Calculated properties

LuGeTe in P4/nmm was studied in r2SCAN, where its density of states within about 0.2 eV of the Fermi level equals 0.426 states/eV per atom.

ordered Mg0.5Hg0.5Se0.75Te0.25 in P3m1 (-1% biaxial strain in the (0001) plane) was studied in PBEsol (remark: without LO-TO splitting), where its top optical phonon equals 306 cm⁻¹.

ScIr2In in P4/mmm was studied in LDA, where its density of states within about 0.2 eV of the Fermi level equals 0.185 states/eV per atom and its mean Fermi velocity equals 5.740 10⁵ m/s.

Within r2SCAN+D3(BJ), Ti6Al3CN2 in C2/m is found to have a volume of 13.2 Å³ per atom.

TiAl in P63/mmc was studied in r2SCAN, where its elastic constant C13 equals 76.57 GPa, its elastic constant C33 equals 238.8 GPa, its elastic constant C44 equals 87.45 GPa, its Poisson's ratio (Hill average) equals 0.301, its longitudinal speed of sound in a polycrystal equals 6.985 km/s and its transverse speed of sound in a polycrystal equals 3.729 km/s. When TiAl (γ, P4/mmm) is measured, the Poisson's ratio is 0.238.

AgCu2SbTe4 in I-42m was studied in r2SCAN, where its lowest optical phonon at the zone centre (negative if imaginary) equals 38.22 cm⁻¹, its mean lattice thermal conductivity at 300 K equals 2.778 W/(m K), its lattice thermal conductivity across the c axis at 300 K equals 2.994 W/(m K), its lattice thermal conductivity along the c axis at 300 K equals 2.344 W/(m K) and its mean lattice thermal conductivity at 300 K with a single isotope of each element equals 2.794 W/(m K).

HfW2NbSi4 in Pm was studied in TM, where its calculated band gap equals 0.00 eV.

zirconium monosilicide (ZrSi) in Fm-3m was studied in r2SCAN-L, where its density of states within about 0.2 eV of the Fermi level equals 0.233 states/eV per atom, its mean Fermi velocity equals 4.455 10⁵ m/s and its energy relative to the Cmcm structure equals 182.6 meV/atom.

Within DSH, HfZrSnS6 in R3 (at 1 GPa) is found to have a calculated smallest direct gap of 2.081 eV.

Within HISS+SOC, AuSnSb in F-43m is found to have a density of states within about 0.2 eV of the Fermi level of 0.258 states/eV per atom and a mean Fermi velocity of 6.251 10⁵ m/s.

Within PBEsol, AuNiP in P4/nmm is found to have a resistivity times mean free path, ρλ (along c) of 9.581 10⁻¹⁶ Ω m².

Cu7Si in Fm-3m was studied in vdW-DF-cx, where its energy of formation equals -0.05 eV per atom.